Calculated properties

DFT (r2SCAN) predicts that In-site Ge (GeIn) in rock-salt indium monotelluride (1 out of 16) has a substitution energy of 0.9 eV. DFT (PBEsol) gives O-site As (AsO) (6-fold site) in Cs2CaCd2O4 (space group C2/m, #12) (1 out of 12) a substitution energy of 4.2 eV.